PET-MAD-S 1.6 (machine-learned potential) run on AlBSb2 (space group R3m) finished: G_VRH = 41.01 GPa, polycrystalline Young's modulus (Hill) = 102.2 GPa, c11 = 119.3 GPa, c12 = 34.59 GPa, c13 = 34.84 GPa, c33 = 162.6 GPa
PET-OMat-S (machine-learned potential) run on RbInS2 (space group R-3m) finished: G_VRH = 20.00 GPa, polycrystalline Young's modulus (Hill) = 51.82 GPa, c11 = 68.76 GPa, c12 = 35.06 GPa, c13 = 24.20 GPa, c33 = 76.37 GPa
BEEF-vdW run on GeBr2 (space group P-3m1) finished: G_VRH = 7.28 GPa, polycrystalline Young's modulus (Hill) = 18.70 GPa, c11 = 38.81 GPa, c12 = 10.61 GPa, c13 = 6.88 GPa
PET-OMat-S+D3(BJ) (machine-learned potential) run on Ag2ZnSiTe4 (space group I-4) finished: G_VRH = 14.21 GPa, polycrystalline Young's modulus (Hill) = 38.77 GPa, c11 = 61.99 GPa, c12 = 42.20 GPa, c13 = 42.01 GPa, c33 = 53.35 GPa
SevenNet-0+D3(BJ) (machine-learned potential) run on AsOF (space group P21), P1 starting geometry finished: G_VRH = 8.81 GPa, polycrystalline Young's modulus (Hill) = 21.55 GPa, relative total energy (P21 phase taken as zero) = 0.00 meV per atom, Poisson's ratio (Hill) = 0.223
MACE-MPA-0 (machine-learned potential) run on Co2NiSn (space group P4/mmm) (remark: doubtful: it relaxed to a cell whose proportions differ from the given one's by over 8%) finished: G_VRH = 74.15 GPa, polycrystalline Young's modulus (Hill) = 194.9 GPa, c11 = 243.2 GPa, c12 = 151.5 GPa, c13 = 142.9 GPa, c33 = 218.7 GPa
PET-OMat-S (machine-learned potential) run on Ba3PbS4 (space group P4/mmm) finished: G_VRH = 24.41 GPa, polycrystalline Young's modulus (Hill) = 61.46 GPa, c11 = 73.56 GPa, c12 = 38.20 GPa, c13 = 16.41 GPa, c33 = 93.54 GPa
PET-MAD-S 1.6 (machine-learned potential) run on Ba2Ag4CuGe3 (space group P-4m2) finished: G_VRH = 19.48 GPa, polycrystalline Young's modulus (Hill) = 52.87 GPa, c11 = 101.7 GPa, c12 = 29.70 GPa, c13 = 51.14 GPa, c33 = 87.72 GPa
SevenNet-l3i5 (machine-learned potential) run on VW3 (space group Immm) finished: G_VRH = 73.64 GPa, polycrystalline Young's modulus (Hill) = 203.9 GPa, Poisson's ratio (Hill) = 0.385, longitudinal wave velocity of the polycrystalline aggregate = 4.936 km s⁻¹, polycrystalline transverse sound velocity = 2.138 km s⁻¹, θ_D from elastic constants = 288.2 K
PET-OMat-S (machine-learned potential) run on Rh2Ni4In7Sn (space group Pm) finished: G_VRH = 22.86 GPa, polycrystalline Young's modulus (Hill) = 63.10 GPa, Poisson's ratio (Hill) = 0.380, longitudinal wave velocity of the polycrystalline aggregate = 3.784 km s⁻¹, polycrystalline transverse sound velocity = 1.664 km s⁻¹, θ_D from elastic constants = 207.5 K
DFT-PBEsol run on CoPtRh3Al3 (space group P4mm) finished: G_VRH = 107.0 GPa, polycrystalline Young's modulus (Hill) = 276.3 GPa, c11 = 347.1 GPa, c12 = 134.5 GPa, c13 = 175.7 GPa, c33 = 319.9 GPa
PET-OMat-S (machine-learned potential) run on Ti5WCo4 (space group P4/mmm) finished: G_VRH = 53.80 GPa, polycrystalline Young's modulus (Hill) = 145.0 GPa, c11 = 227.2 GPa, c12 = 148.1 GPa, c13 = 121.5 GPa, c33 = 200.1 GPa